Simulation summary

Nb<sub>4</sub>GeSe<sub>8</sub> (P-1), neutral antisite germanium on the niobium sublattice (site 1 of 2), 26-atom supercell, referenced to the pure elements by mBEEF (remark: doubtful: it includes the strain energy of another functional's geometry) => formation energy 3.53 eV